{"formula": "Ta3Al2C", "sg": "P4132", "xc": "HSE06", "calculated energy of the lowest unoccupied state relative to the highest occupied state [eV]": 0.000}
{"formula": "Mg2Pb3S3Se2", "sg": "C2/m", "xc": "vdW-DF-cx", "calculated largest gap near EF [eV]": 0.629, "calculated energy of the lowest unoccupied state relative to the highest occupied state [eV]": 0.629}
{"formula": "Ga2Al5PAs6", "sg": "Cm", "case": "neutral Al vacancy (site 4 of 5), 28-atom cell", "xc": "HSE06", "calculated largest gap near EF [eV]": 1.081, "calculated energy of the lowest unoccupied state relative to the highest occupied state [eV]": 0.000}
{"formula": "hexagonal Y3CuAl3Ge2", "sg": "P-62m", "xc": "PBEsol", "a-axis lattice constant [Å]": 6.953, "lattice parameter c [Å]": 4.117, "mass per unit volume [g/cm^3]": 5.360, "average nearest-neighbor distance [Å]": 2.705, "shortest interatomic distance d_min [Å]": 2.615}
{"formula": "trigonal Ta3NbV2C6", "sg": "P3m1", "xc": "r²SCAN", "density of electronic states g(E) within roughly 0.4 eV on either side of the Fermi level [states/eV per atom]": 0.390}
{"formula": "orthorhombic Hf3SiC", "sg": "Cmcm", "xc": "PBEsol", "atomic volume [A^3/atom]": 16.1}
{"formula": "hexagonal HfCu2", "sg": "P6/mmm", "case": "(11-20) surface, film thickness 12.7 Å", "xc": "LDA", "remark": "doubtful: it includes the strain energy of another functional's geometry", "γ_surf [J m⁻²]": 2.30}
{"formula": "Sr3CaAg4", "sg": "P4/mmm", "case": "neutral Sr vacancy (site 1 of 3), 32-atom cell, from the pure elements", "xc": "PET-OMat-S (machine-learned potential)", "formation energy E_f [eV]": 1.18}
{"formula": "Cs2CaCdI6", "case": "(10-10)-oriented film, approximately 7 Å thick", "xc": "HSE06", "conduction band minimum below the vacuum level [eV]": 2.37}
{"formula": "monoclinic Mg2TaN3", "sg": "C2/m", "case": "Mo_Ta center, 1 out of 6", "xc": "r2SCAN+D3(BJ)-ATM", "total magnetic moment per cell [Bohr magnetons]": 1}
{"formula": "monoclinic indium niobate", "sg": "P2/c", "case": "Se_O center (next to 1 Nb), 1 out of 16", "xc": "DD-RSH-CAM", "calculated largest gap near EF [eV]": 4.452, "calculated energy of the lowest unoccupied state relative to the highest occupied state [eV]": 4.452}
{"formula": "tetragonal HfTi3C2N2", "sg": "P4mm", "case": "(1 1 0) surface, film thickness 10.9 Å", "xc": "r²SCAN", "E_vac − EF [eV]": 3.23}
{"formula": "La4RuCu3", "sg": "Pmm2", "xc": "r²SCAN", "a-axis lattice constant [Å]": 4.058, "b-axis length [Å]": 4.665, "lattice parameter c [Å]": 10.44}
{"formula": "tetragonal CaScTiPt2", "sg": "I-4m2", "case": "Nb_Sc center, 1 out of 5", "xc": "PET-OMAD-S (machine-learned potential)", "substitutional energy [eV]": 1.30}
{"formula": "Au4Si", "sg": "I-42m", "case": "(110) surface, 4.0 Å film", "xc": "PBEsol", "density of electronic states g(E) within roughly 0.2 eV on either side of the Fermi level [states/eV per atom]": 0.267}
{"formula": "HfFe4Ge2", "sg": "P42/mnm", "case": "neutral Ge vacancy, 28-atom cell, from the pure elements", "xc": "PET-OMat-S (machine-learned potential)", "formation energy E_f [eV]": 2.18}
{"formula": "Sc12ZnIn3", "sg": "P4/mmm", "case": "Sn substituting for In (site 2 of 2), 1 in 6", "xc": "PBEsol", "substitutional energy [eV]": -0.66}
{"formula": "CaMgP2Te6", "sg": "R3", "xc": "MACE-MPA-0+D3(BJ) (machine-learned potential)", "C44 [GPa]": 15.91, "maximum zone-centre vibrational frequency of the computational cell [1/cm]": 408.2, "νH": 0.269}
{"formula": "triclinic Ti2Ta4Nb", "sg": "P-1", "case": "(0 1 0) surface, film thickness 18.3 Å", "xc": "r²SCAN", "γ_surf [J m⁻²]": 2.55}
{"formula": "monoclinic PtNi3Si4", "sg": "P21/m", "xc": "r²SCAN", "formation energy per atom [eV per atom]": -0.52}
{"formula": "trigonal KAgRuF6", "sg": "P312", "case": "neutral Ag_i center, 27 atoms per supercell", "xc": "r²SCAN", "maximum host-atom displacement [Å]": 0.419}
{"formula": "Ni3In", "sg": "I4/mmm", "xc": "PBEsol", "bulk elastic modulus [GPa]": 179}
{"formula": "trigonal BaIrAlO6", "sg": "P312", "case": "(11-20) surface, film thickness 5.1 Å", "xc": "HSE06", "calculated band-gap energy [eV]": 2.16}
{"formula": "monoclinic Ba2SiSe5", "sg": "Cm", "case": "neutral V_Si center, supercell size: 32 atoms, reference: pure elements", "xc": "PBEsol", "remark": "doubtful: the cell, or its vacuum, may be too small for this result", "formation energy E_f [eV]": 2.89}
{"formula": "tetragonal Ca4MgGa3", "sg": "P4/mmm", "case": "neutral V_Ga center (site 3 of 3), supercell size: 32 atoms, reference: pure elements", "xc": "PET-OMAD-S (machine-learned potential)", "formation energy E_f [eV]": 0.85}
{"formula": "monoclinic AgCd2GaSe4", "sg": "Cm", "case": "(0 1 0) surface, film thickness 6.3 Å", "xc": "r2SCAN+D4", "conduction band minimum below the vacuum level [eV]": 3.99}
{"formula": "monoclinic PbGe2Br6", "sg": "C2/m", "xc": "HSE06", "remark": "doubtful: it includes the strain energy of another functional's geometry", "formation energy per atom [eV per atom]": -0.74}
{"formula": "monoclinic Cd3HgSe2Te2", "sg": "Pm", "case": "neutral Hg_Cd center (site 3 of 3), 32 atoms per supercell", "xc": "PBEsol0", "calculated largest gap near EF [eV]": 0.972, "calculated energy of the lowest unoccupied state relative to the highest occupied state [eV]": 0.972}
{"formula": "Hf2ZnC", "case": "(10-10)-oriented film, ca. 8 Å thick, in the ordered crystal's own setting, outermost Zn sites occupied by Pb", "xc": "HSE06", "remark": "doubtful", "density of electronic states g(E) within roughly 0.2 eV on either side of the Fermi level [states/eV per atom]": 0.313}
{"formula": "Co2Ni2PdSi10", "sg": "Imm2", "xc": "PBEsol", "density of electronic states g(E) within roughly 0.4 eV on either side of the Fermi level [states/eV per atom]": 0.199, "energy of mixing ΔE_mix (reference states: Co2Ni3Si10 and Co2Pd3Si10, both in space group Immm) [meV/atom]": 8.510}
{"formula": "tetragonal Rb2N3I", "sg": "P4/mbm", "case": "(1 0 0) surface, film thickness 9.3 Å", "xc": "PBEsol", "calculated Eg (direct) [eV]": 3.950}
{"formula": "monoclinic Sr3Zn2Sn4", "sg": "C2/m", "case": "Sb_Sn center (3-fold site), 1 out of 12", "xc": "r²SCAN", "substitutional energy [eV]": -0.22}